We ran PBEsol on C incorporated on the N sublattice (next to 3 In and 3 Sc) in ordered Sc0.75In0.25N (R-3m, no. 166) (on 1 of 16 sublattice sites) and found that its lattice constant a is 3.209 Å, its lattice constant c is 31.10 Å, its mean distance from the doped site to its 6 nearest neighbours is 2.264 Å and its change in volume per atom is 0.679 %. When ordered Mg0.5Zn0.5Se (P3m1, no. 156) is calculated with PBEsol, the lattice constant a is 4.086 Å, the lattice constant c is 6.712 Å, the density is 4.238 g/cm³, the mean distance to the nearest neighbour is 2.475 Å and the shortest distance between two atoms is 2.443 Å. We ran r2SCAN on Hg incorporated on the Tl sublattice in lithium thallium telluride (Li3TlTe3) (Pm-3m, no. 221) (on 1 of 4 sublattice sites) and found that its lattice constant a is 5.966 Å, its mean distance from the doped site to its 6 nearest neighbours is 2.925 Å and its change in volume per atom is -1.577 %. We ran PBEsol on CNNb2 (P3m1, no. 156) and found that its lattice constant a is 3.252 Å, its lattice constant c is 5.793 Å, its density is 6.630 g/cm³, its mean distance to the nearest neighbour is 2.013 Å and its shortest distance between two atoms is 2.009 Å. When hcp Zn (P6_3/mmc, no. 194) is calculated with PBEsol, the lattice constant a is 2.635 Å, the lattice constant c is 4.636 Å, the density is 7.787 g/cm³, the mean distance to the nearest neighbour is 2.635 Å and the shortest distance between two atoms is 2.635 Å. In the lab, Zn (P63/mmc) shows a = 2.665, c = 4.947 Å (hcp, 298 K) and a density of 7.14 g/cm³ (hcp, 293 K). When C incorporated on the N sublattice (next to 6 W) in tungsten molybdenum nitride (W2MoN3) (P-6m2, no. 187) (doped at 1 in 12, biaxially strained by +2% in the (0001) plane) is calculated with PBEsol, the lattice constant a is 2.901 Å, the lattice constant c is 8.463 Å, the mean distance from the doped site to its 6 nearest neighbours is 2.185 Å and the change in volume per atom is -0.097 %. We ran PBE on scandium gallium aluminum nitride (ScGa2AlN4) (P-42m, no. 111) and found that its lattice constant a is 4.622 Å and its lattice constant c is 4.557 Å. We ran PBEsol on ordered InSb0.4As0.6 (C2, no. 5) and found that its lattice constant a is 13.95 Å, its lattice constant b is 6.286 Å, its lattice constant c is 9.866 Å, its density is 5.635 g/cm³, its mean distance to the nearest neighbour is 2.678 Å and its mean distance from Sb to its 4 nearest neighbours is 2.810 Å. When ordered Hf0.75Ti0.25O2 (Fmm2, no. 42) is calculated with PBE, the lattice constant a is 7.140 Å, the lattice constant b is 7.141 Å and the lattice constant c is 10.49 Å. We ran PBE on N incorporated on the O sublattice (site 6 of 6) in lead zirconium titanium oxide (Pb3ZrTi2O9) (P4mm, no. 99) (on 1 of 18 sublattice sites) and found that its lattice constant a is 3.894 Å, its lattice constant c is 14.26 Å, its mean distance from the doped site to its nearest neighbour is 1.846 Å and its change in volume per atom is -0.228 %. We ran PBE on molybdenum nitride (MoN) (P6_3/mmc, no. 194) and found that its lattice constant a is 2.859 Å and its lattice constant c is 11.40 Å. We ran PBEsol on intermetallic RuNi3 (Pmmn, no. 59) and found that its lattice constant a is 4.103 Å, its lattice constant b is 5.013 Å, its lattice constant c is 4.322 Å, its density is 10.35 g/cm³, its mean distance to the nearest neighbour is 2.487 Å and its shortest distance between two atoms is 2.484 Å. When tantalum vanadium oxide (Ta3VO10) (Amm2, no. 38) is calculated with PBEsol, the lattice constant a is 7.010 Å, the lattice constant b is 7.033 Å and the lattice constant c is 9.287 Å. When ordered Sb2Se1.5Te1.5 (P-1, no. 2) is calculated with PBE+D3(BJ), the lattice constant a is 4.138 Å, the lattice constant b is 7.129 Å and the lattice constant c is 10.22 Å. When In substituting for Cd (site 1 of 2) in Cd2ZnS3 (P3m1) (1 in 8) is calculated with PBE, the lattice constant a is 4.090 Å, the lattice constant c is 10.13 Å, the mean distance from the doped site to its 4 nearest neighbours is 2.564 Å and the change in volume per atom is 1.680 %. We ran PBEsol on CdGa2GeN4 (I-4) and found that its lattice constant a is 4.591 Å and its lattice constant c is 9.240 Å.